First-principles data

## bare InP(110) following iodine adsorption, 4.1 × 10¹⁴ cm⁻² I added, 1.47 nm² cell
r2SCAN+rVV10 results
remark: a rebuilt layer, which a real surface needn't reach; from a provisional projection
I-In ICOHP (avg.), added I attached to 1 In: -4.55 eV
mean ICOBI per I–In bond, added I with 1 In neighbors: 0.85